Formula & System & Functional & Result \\
\hline
first intermediate in the aqueous cleavage of the Si-Si bond of Si(SiH3)2F-SiH3 (a cluster model of silicon) by water (helped by H3PO4) & 3 further explicit waters, etchant at 1 mol/L, associative path; at this point: adduct & B3LYP-D4/C-PCM & Si–Si(leaving group) distance 2.485 Å; silicon–oxygen distance in the new bond 1.741 Å; ∠(new bond, bond to LG) 91 deg \\
TS-2 of aqueous OH⁻ attack cleaving the Si–Si bond in SiF3-Si(OH)3, a silicon cluster model & 3 further explicit waters, etchant at 1 mol/L, associative path; at this point: Si-Si breaks and H transfer & B3LYP-D4/C-PCM & Si–Si(leaving group) distance 3.271 Å; magnitude of the imaginary frequency ν‡ 154 cm^-1 \\